Hf₆PtIn₂ in #189, V_In×, 27-atom cell, chemical potentials of the pure elements by MACE-MPA-0 (machine-learned potential) => E_form 2.1 eV
Ir₂Zn₂B in #127 by optB88-vdW => electronic DOS in a window of about ±0.4 eV centered on the Fermi energy 0.317 states/eV per atom
Mn₂Ni₄Au₂N in #139 by GGA-PBEsol (remark: not the ground state) => formation energy -0.1 eV atom⁻¹
D0a MoNi₃ by AM05 => electronic DOS in a window of about ±0.2 eV centered on the Fermi energy 0.806 states/eV per atom